DFT results

| compound | symmetry | case | theory | remark | result | measured |
|---|---|---|---|---|---|---|
| α-cristobalite SiO2(101) terminated by 4.9 non-geminal single silanol groups per nm² | - | reaction O-Sn(NMe2)3* + O → O-Sn(NMe2)2(NMeCH2)* + OH (hydrogen abstraction by a radical; following O-H* + Sn(NMe2)4 → O-Sn(NMe2)3* + HNMe2; the grafted Sn is bonded to one O of the surface), lateral cell area of 1.63 nm² | HSE06-D3(BJ)//r2SCAN+rVV10 | not checked against measurements | best-site reaction energy including product desorption, from separated reactants to separated products (best of the sites found) -0.55 eV | - |
| SiH3I on a NiSi(010) surface terminated by both Ni and Si atoms (indexed with b < a < c) | - | - | rev-vdW-DF2 | this method missed its lab check on binding energies; some starts fell apart, so it may be short-lived | adsorption Gibbs free energy ΔG_ads(T, p) at T = 200 °C and p = 10 Pa, harmonic approximation 0.08 eV; adsorption Gibbs free energy ΔG_ads(T, p) at T = 300 °C and p = 10 Pa, harmonic approximation 0.34 eV; adsorption Gibbs free energy ΔG_ads(T, p) at T = 400 °C and p = 10 Pa, harmonic approximation 0.59 eV | - |
| YAG (Al5Y3O12) | - | substitutional C on the Y site | HSE06 | the host's gap may be too narrow; this method missed its lab check | (0/+) charge transition level above the VBM 3.67 eV; (0/+) charge transition level below the CBM 2.63 eV; (−/0) charge transition level above the VBM 4.21 eV; (−/0) charge transition level below the CBM 2.08 eV; (2−/−) charge transition level above the VBM 5.08 eV; (2−/−) charge transition level below the CBM 1.22 eV | - |
| a-In–Ga–Zn–O with cation ratio In:Ga:Zn = 1:3:6 | - | Zn atom (bonded to 4 O; 3.07 Å from the defect) at interstitial H (charge +1; as a hydroxyl; nearest metals Zn at 2.4 Å, Zn at 2.5 Å, Zn at 2.7 Å, Ga at 2.9 Å and In at 2.9 Å) | LAK on r2SCAN geometries | such values missed their lab check; a learned potential made the glass | ⁶⁷Zn NQCC (C_Q) 26.2 MHz | - |
| gaseous Ge(NH2)(NMe2)3 | - | - | PBE0-D3(BJ) | - | shortest Ge-N bond length (center to ligand) 1.828 Å; largest Ge-N separation between central Ge and a ligand N 1.834 Å; intrinsic atomic orbital (IAO) charge of the central Ge atom 1.32 e; Bader charge of the central Ge atom 2.19 e | - |
| IrO + Cl⁺ + 2e⁻ channel in the electron ionization of gas-phase IrOCl | - | - | PBE0-D3(BJ)//ωB97X-D3(BJ) | not checked against measurements; a ground state's spin is unsure | thermochemical threshold at 0 K 16.96 eV | - |
| clean Ru(0001) | - | Si atom (in C4H11OSi; bonded to O and 2 C, and to 2 Ru of the surface) of reacted SiMe3(OEt) (split into C4H11OSi (on Ru) and CH3 (on Ru)), areal coverage of 0.99 per square nanometer | PBEsol ΔSCF on r2SCAN+rVV10 geometries | not checked against measurements; other products may be lower | core-level Si 2p3/2 binding-energy shift (relative to Si bonded to O and 3 C in gaseous SiMe3(OEt), after adding the adsorbate-free surface's work function) -1.15 eV | - |
| the reaction Mo(CH2CHCH2)Cp(CO)2* → Mo(CH2CHCH2)(CO)2* + (Cp)* on Mo(321) | - | - | harmonic transition-state theory on rev-vdW-DF2 | this method missed its lab check on barriers; the barrier may be far too high, as the path may not begin at the reactant's lowest pose | log10 kf(200 °C) in s⁻¹ 2.5; log10 kf(300 °C) in s⁻¹ 4.6; log10 kf(400 °C) in s⁻¹ 6.1; log₁₀(k_−1/s⁻¹), reverse step, per site with θ = 1 for each reacting adsorbate, T = 300 °C -8.5; reactive sticking coefficient at 300 °C (log10) 0.0 | - |
| CoSi | P213 | (110) surface, outer planes as cut: Si/CoSi/Co/Co at depths of 0.0/0.6/1.2/1.5 Å | r2SCAN+rVV10//rev-vdW-DF2 | not checked against measurements | WF 5.13 eV | CoSi (P213): work function 4.87 eV (polycrystal) |
| clean Cu(111) | - | reaction Hf(NMe2)4 → C8H23HfN4* + H* (by C-H scission; Hf(NMe2)4 = tetrakis(dimethylamido)hafnium) at a full inhibitor layer of ethanol (bound by EtOH → C2H5O* + ½ H2; 4.7 per nm²), less one molecule per cell,, slab cell with a surface area of 1.48 nm² | r2SCAN+rVV10 | not checked against measurements; the inhibitors move aside, over an unknown barrier | reaction energy before product desorption, relative to the separated reactants 0.10 eV | - |
| freestanding 2H-phase WS2 monolayer with two neighboring S vacancies in the same S plane | - | - | r2SCAN+rVV10 | such values missed their lab check | (−/0) charge transition level above the VBM 1.66 eV; (−/0) charge transition level below the CBM 0.32 eV; ε(0/-1) − E_vac -4.29 eV | - |
| a free-standing (001) film of 6 cation layers cut from anatase (I41/amd) TiO2 | - | 2×2 cell, with 1 × (3 O replaced by 2 N) on each face per 57 Å² cell | one-shot HSE06 on r2SCAN+rVV10 orbitals and geometries | not checked against measurements | surface energy γ (mean of both faces, relative to the crystal and free NH3 and H2O at 0 K) 2.27 J/m²; ΔE_rxn for the bare film reacting with NH3 to release H2O, per 3 O exchanged for 2 N (negative = exothermic) 4.230 eV; IE shift vs. bare film (from bulk Ev, avg. of both faces) 0.06 eV | - |
| initially clean Al(111) after adsorption of 3.6 F atoms per nm² | - | A = 0.83 nm² per surface cell | RPBE//r2SCAN+rVV10 | a rebuilt layer, which a real surface needn't reach; r2SCAN+rVV10 missed its lab check on level shifts | work function (WF) 4.76 eV; shift in work function (ΔΦ) caused by the surface modification 0.74 eV | - |
| amorphous In-Ga oxide (In:Ga = 3:1) | - | O atom (bonded to 2 In and 1 Ga; to 3 In and 1 Ga without the defect; 2.97 Å from the defect) at interstitial H (charge -1; as H on metal; nearest metals In at 1.8 Å, In at 2.0 Å, Ga at 3.3 Å, Ga at 3.4 Å and Ga at 3.5 Å) | HSE06 on r2SCAN geometries | such values missed their lab check; a learned potential made the glass; usually not the lowest form at this charge; includes a lasting rearrangement of the glass; the sign means little, as η is near 1 | C_Q(¹⁷O) 4.19 MHz | - |
| clean amorphous InGaZnO4 surface | - | O atom (bonded to C, and to Zn of the surface) of intact adsorbed Mo(CO)6, areal coverage of 0.86 per square nanometer | r2SCAN ΔSCF on r2SCAN+rVV10 geometries | not checked against measurements; one small patch, and a learned potential made the glass | core-level O 1s binding-energy shift (relative to O bonded to C in gaseous hexacarbonylmolybdenum) -0.07 eV; initial-state part of the O 1s shift (relative to O bonded to C in gaseous hexacarbonylmolybdenum) 1.03 eV; final-state (screening) part of the O 1s shift (relative to O bonded to C in gaseous hexacarbonylmolybdenum) -1.10 eV | - |
| AlCl3 adsorbed on OH-terminated 4H-SiC(0001), with one OH on each top Si atom | - | associative (non-dissociative) adsorption at 1.02 nm⁻² | r2SCAN+rVV10 | not checked against measurements; an idealized termination; counts from the monomer, though the vapour can be largely dimers | E_slab+ads − E_slab − E_ads,free -1.77 eV | - |